Calculations on SnSCNF (space group Pnma) with r²SCAN+rVV10 yield an E_f of -0.65 eV/atom.

Measurements on GeSe (Pnma) find a formation enthalpy of -50.3 kJ/mol (298.15 K, fluorine combustion calorimetry). Calculations on orthorhombic GeSe with HSE06+D3 yield an E_f of -0.27 eV/atom.

With DFT (r2SCAN), we obtain for FeCrP (space group Pnma) an E_f of -0.51 eV/atom.

Calculations on AlThSi2 (space group P-3m1) with DFT (r2SCAN) yield an E_f of -0.47 eV/atom.